Q: What does r²SCAN+rVV10 give for a free-standing ZrO<sub>2</sub> slab (parent phase: monoclinic P21/c, orientation: (001), cation layers: 2) (uncapped, lattice free to relax in plane, pre-relaxation areas) (remark: not checked against measurements; the film left that phase as it relaxed, and what it became depends on the search)?
A: The energy released on relaxing the in-plane lattice parameters is 484.6 meV per cation.